First-principles data

a free-standing (001) film of 6 cation layers cut from monoclinic (P21/c) Hf0.5Zr0.5O2, Hf and Zr in alternate planes, with 4 H2O taken up on each face per 27 Å² cell
functional: r2SCAN+rVV10
remark: not checked against measurements; some molecules are loosely bound and turn easily; sensitive to the arrangement of H
mean Bader charge of H2O bound to no cations (at the face with the higher vacuum level): 0.00 e
avg. bond length of H2O bound to 1 cation (higher-E_vac face): 2.32 Å
mean Bader charge on H2O coordinated to 1 cation on the higher-vacuum-level side: 0.00 e